Calculated properties

Mg2RhZn6 (P-3m1, No. 164) | DFT-r2SCAN | unscreened plasma energy of the conduction electrons: 5.64 eV | lowest principal unscreened plasma frequency: 5.22 eV | energy of the lowest plasmon mode: 12.89 eV | Q_LSP (−ε′/ε″) at 633 nm: 0.76 | solar absorptivity of the opaque material: 27 % | T_lum (film thickness 10 nm): 23 %
V3W (P4/mmm, No. 123) | DFT-r2SCAN | plasma frequency: 5.65 eV | root-mean-square Fermi velocity: 3.73 ×10⁵ m/s | ρλ: 6.53 ×10⁻¹⁶ Ω m² | minimum plasma frequency: 5.15 eV | Drude plasma energy (maximum over directions): 6.54 eV | best-axis ρλ: 4.85 ×10⁻¹⁶ Ω m²
FeGeSe (P21/c, No. 14) | r2SCAN + SOC | valence-band spin splitting Δv: 0.00 meV | coefficient α of the SOC-induced valence-band spin splitting: 0.00 eV Å | CB spin splitting: 0.00 meV | spin-splitting coefficient α for conduction electrons: 0.00 eV Å
Cu2C3N3H3I2 (Cmc21, No. 36) | r2SCAN shifted to the HSE06 gap | refractive index at 589 nm for light polarized along a: 2.31 | RI at 589 nm (along b): 2.27 | refractive index along the c axis at 589 nm: 2.24
ZrRhIrIn (F-43m, No. 216) | DFT-r2SCAN | plasma frequency: 4.13 eV | root-mean-square Fermi velocity: 3.97 ×10⁵ m/s | ρλ: 12.8 ×10⁻¹⁶ Ω m² | charge-current spin polarization Pj: 27 %
V4RuIr3 (Pmc21) | DFT-r2SCAN | dNN(V–V): 2.46 Å | V–Ir nearest-neighbor distance: 2.61 Å | V–Ru nearest-neighbor distance: 2.62 Å
YFeSi2 (P21/m, No. 11) | DFT-r2SCAN | electronic density of states at the Fermi level N(EF): 0.35 per eV per atom
La6YAg5 (Cmmm, No. 65) | DFT-r2SCAN | ρλ figure of merit along the worst transport axis: 30.3 ×10⁻¹⁶ Ω m²
YMg2Ti3S8 (R-3m, No. 166) | DFT-r2SCAN | effective hole mass parallel to the ab plane: 2.7 m0
Ca3Au4P2 (C2/m, No. 12) | DFT-r2SCAN | gold 5d occupation number per atom: 9.7 | occupied Au 5d band center relative to the Fermi level: -4.84 eV | phosphorus 3p occupation number per atom: 4.4 | occupied P 3p band center relative to the Fermi level: -3.23 eV
CaFeSn2O6 (P42/nmc, No. 137) | r2SCAN+U | magnitude of the spin contribution to the iron magnetic moment in the presence of SOC: 3.42 μB | total spin magnetic moment with spin-orbit coupling: 4.00 μB per formula unit
AcO(NO3) (Pmmn) | r2SCAN shifted to the HSE06 gap | n∞: 1.84 | high-frequency dielectric constant ε∞: 3.40 | refractive index at 589 nm: 1.88 | long-wavelength Δn: 0.193 | 589 nm birefringence: 0.213 | Abbe value: 31
CsTlPdCl4 (Pmmm, No. 47) | r2SCAN+rVV10 shifted to the HSE06 gap | n∞: 1.83 | high-frequency dielectric constant ε∞: 3.34 | refractive index at 589 nm: 1.88 | long-wavelength Δn: 0.159 | 589 nm birefringence: 0.188 | Abbe value: 23
CaMo3(BO3)4 (C2) | r2SCAN+U | net spin moment: 0.4 μB per atom
C22H17N (C2, No. 5) | r2SCAN + SOC | r2SCAN gap with SOC: 2.95 eV
CsMnCl3·2H2O (Pcca) | r2SCAN+U | E above hull: 0.0 meV atom⁻¹ | D_calc: 2.89 g/cm³; vs observed: density = 2.84 g/cm³ (293 K, flotation)